1. Ce2PaO6 (P-3m1): DFT (r2SCAN) electronic DOS at the Fermi energy 0.61 per eV per atom
2. V2FeRuSb2 (Pm): DFT (r2SCAN) electronic DOS at the Fermi energy 0.071 per eV per atom
3. Zr2Ti (Pnma): DFT (r2SCAN) electronic DOS at the Fermi energy 0.96 per eV per atom
4. HfZrTiNi3PdAs4 (Pm): DFT (r2SCAN) electronic DOS at the Fermi energy 0.18 per eV per atom
5. Ho5Pt3 (P63/mcm): DFT (r2SCAN) electronic DOS at the Fermi energy 0.83 per eV per atom
6. TiFe (Pm-3m): DFT (r2SCAN) electronic DOS at the Fermi energy 0.19 per eV per atom
7. Ta2WMo8 (C2/m): DFT (r2SCAN) electronic DOS at the Fermi energy 0.46 per eV per atom
8. Nb2Ga (P42/mnm): DFT (r2SCAN) electronic DOS at the Fermi energy 0.60 per eV per atom
9. La6RuPd2 (P21/c): DFT (r2SCAN) electronic DOS at the Fermi energy 1.01 per eV per atom
10. CrFePt2 (I-4m2): DFT (r2SCAN) electronic DOS at the Fermi energy 0.66 per eV per atom
11. FrGaP (Immm): r²SCAN+rVV10 electronic DOS at the Fermi energy 0.26 per eV per atom
12. Y3Pd20P6 (Fm-3m): DFT (r2SCAN) electronic DOS at the Fermi energy 0.43 per eV per atom
13. La2NiSi3 (Fmmm): DFT (r2SCAN) electronic DOS at the Fermi energy 0.66 per eV per atom
14. Co24Pt5 (I-43m): DFT (r2SCAN) electronic DOS at the Fermi energy 0.87 per eV per atom
15. YCu3Si2 (C2/m): DFT (r2SCAN) electronic DOS at the Fermi energy 0.25 per eV per atom
16. Ti10CuSn6 (P-31m): DFT (r2SCAN) electronic DOS at the Fermi energy 0.69 per eV per atom